DFT results

- PtAs2 (space group Pa-3): r2SCAN meta-GGA shear modulus G 99 GPa, Young's modulus of elasticity 245 GPa
- Rb6Na4Tl12Pb (space group #204): r2SCAN+rVV10 shear modulus G 12 GPa, Young's modulus of elasticity 30 GPa
- Ba4Zr3TiO12 (space group Im-3m): r2SCAN meta-GGA shear modulus G 104 GPa, Young's modulus of elasticity 259 GPa
- Zr2TcRu (space group #225): r2SCAN meta-GGA shear modulus G 87 GPa, Young's modulus of elasticity 227 GPa
- Li2RhGa (space group #216): r2SCAN meta-GGA shear modulus G 39 GPa, Young's modulus of elasticity 102 GPa
- Ti4PdZn (space group #123): r2SCAN+rVV10 shear modulus G 61 GPa, Young's modulus of elasticity 159 GPa
- ZnAlAsS (space group #25): r2SCAN meta-GGA shear modulus G 39 GPa, Young's modulus of elasticity 99 GPa
- GdCo2Si2 (space group #139): r2SCAN meta-GGA shear modulus G 106 GPa, Young's modulus of elasticity 257 GPa
- B2 ScCd: r2SCAN meta-GGA shear modulus G 37 GPa, Young's modulus of elasticity 96 GPa
- TaAu (space group #123): r2SCAN meta-GGA shear modulus G 83 GPa, Young's modulus of elasticity 221 GPa
- BaAl2O4 (space group #14): r2SCAN meta-GGA shear modulus G 43 GPa, Young's modulus of elasticity 113 GPa
- Pd3Sb (space group #51): r2SCAN meta-GGA shear modulus G 25 GPa, Young's modulus of elasticity 70 GPa
- Ba3Sn2 (space group #148): r2SCAN meta-GGA shear modulus G 11 GPa, Young's modulus of elasticity 27 GPa
- Bi3SiS6 (space group #36): r2SCAN+rVV10 shear modulus G 7 GPa, Young's modulus of elasticity 20 GPa
- Ca4Pd3Cu (space group #25): r2SCAN meta-GGA shear modulus G 22 GPa, Young's modulus of elasticity 59 GPa
- C6Te2F12 (space group #14): r2SCAN meta-GGA shear modulus G 4 GPa, Young's modulus of elasticity 9 GPa
- Gd2O2(CN2) (space group #164): r2SCAN meta-GGA shear modulus G 27 GPa, Young's modulus of elasticity 74 GPa
- ordered Hg0.75Zn0.25S (space group #215): r2SCAN meta-GGA shear modulus G 18 GPa, Young's modulus of elasticity 50 GPa
- TaTe3 (space group #63): r2SCAN+D4 shear modulus G 25 GPa, Young's modulus of elasticity 62 GPa
- CoAl6Sn2 (space group #189): r2SCAN meta-GGA shear modulus G 33 GPa, Young's modulus of elasticity 86 GPa
- CrTiTaO6 (space group #102): r2SCAN meta-GGA shear modulus G 110 GPa, Young's modulus of elasticity 285 GPa
- LaPd4Si2 (space group P42/mnm): r2SCAN meta-GGA shear modulus G 50 GPa, Young's modulus of elasticity 135 GPa
- ordered Ga1.5Al0.5O3 (space group #2): r2SCAN+rVV10 shear modulus G 88 GPa, Young's modulus of elasticity 228 GPa
- Pt2Au (space group P-3m1): r2SCAN meta-GGA shear modulus G 44 GPa, Young's modulus of elasticity 125 GPa
- Pd2Al (space group Pnma): r2SCAN meta-GGA shear modulus G 58 GPa, Young's modulus of elasticity 156 GPa
- HfMnGe (space group #189): r2SCAN meta-GGA shear modulus G 83 GPa, Young's modulus of elasticity 203 GPa
- NiB2O4 (space group #15): r2SCAN+U shear modulus G 125 GPa, Young's modulus of elasticity 313 GPa
- FeGaAl (space group P4/nmm): r2SCAN meta-GGA shear modulus G 96 GPa, Young's modulus of elasticity 229 GPa
- Mg3ZrZn4 (space group #123): r2SCAN meta-GGA shear modulus G 46 GPa, Young's modulus of elasticity 114 GPa
- CuMg2InSe4 (space group #31): r2SCAN meta-GGA shear modulus G 19 GPa, Young's modulus of elasticity 52 GPa
- BiSc7Cr8Te8O48 (space group P-1): r2SCAN+U shear modulus G 91 GPa, Young's modulus of elasticity 233 GPa
- Sr2RhO4 (space group #139): r2SCAN meta-GGA shear modulus G 70 GPa, Young's modulus of elasticity 180 GPa